Computed values

At the r²SCAN level, TlSiP in R3m shows an incompressibility of 64 GPa.
According to MACE-MPA-0 (machine-learned potential), Mo5Cr in C2/m has an incompressibility of 294 GPa.
According to PET-OMat-S (machine-learned potential), LaW2SiGeC in P4mm has an incompressibility of 156 GPa.
At the r²SCAN level, CaAg in Pm-3m shows an incompressibility of 40 GPa.
At the PET-OMAD-S (machine-learned potential) level, BaZnAlGa2 in Imm2 shows an incompressibility of 51 GPa.
According to HSE06, Cs2CdF4 in I4/mmm has an incompressibility of 34 GPa.
According to EAM (force field), Pd4Au2Ag3 in C2/m has an incompressibility of 156 GPa.
When TiO2 (tetragonal) is measured, the bulk modulus is 210.6 GPa (single crystal, 293 K, Reuss value from single-crystal elastic constants). According to PBEsol, TiO2 in Fd-3m has an incompressibility of 96 GPa.